First-principles data

Compound & Symmetry & Functional & Lowest zone-center optical phonon frequency (negative if imaginary) [cm^-1] \\
\hline
VNbC$_2$ & P$\bar{6}$m2 & MACE-MPA-0 (machine-learned potential) & 168.9 \\